Simulation summary

* AlWO4 (C2/m), gap: HSE06, wavelength: 589, thickness: 500: r2SCAN with independent particles and HSE06's gap, at 589 nm refractive index at 589 nm, if that lies below the direct gap 2.43, birefringence at 589 nm, if that lies below the direct gap 0.523